crystal & space group & theory & plasma frequency [eV] & root-mean-square Fermi velocity [×10⁵ m/s] & ρ0 × λ [×10⁻¹⁶ Ω m²] & smallest intraband plasma frequency [eV] & largest principal plasma frequency [eV] & resistivity–mean free path product along the best axis [×10⁻¹⁶ Ω m²] \\
\hline
VCr2Te4 & Cm & r²SCAN & 1.65 & 2.60 & 48.8 & 1.30 & 1.92 & 35.7 \\